Calculated properties

H-terminated Si(110) (except at the reaction site), reaction Si2H5* + H* → SiH2* + SiH4(g) (elimination from an adsorbed fragment; the group's SiH3 leaves with the other site's H, and its Si atom bonds to that site) at two bonded surface atoms (Si-Si2H5 and Si-H), A$_{cell}$ = 1.25 nm² / r2SCAN+rVV10 (remark: not checked against measurements) / energy of reaction including desorption of the gaseous product: 1.67 eV / reaction energy (to the adsorbed products, before desorption): 1.51 eV / desorption energy E$_{des}$ of the gaseous product: 0.16 eV
the reaction CHCHCCHCHC* → CCHCHCCHC* + H* on Si-terminated C49-TiSi2(021) (axes a < c < b) / r2SCAN+rVV10//rev-vdW-DF2 (remark: not checked against measurements; the surface itself rearranges) / ΔE$_{rxn}$ (species adsorbed separately): 0.45 eV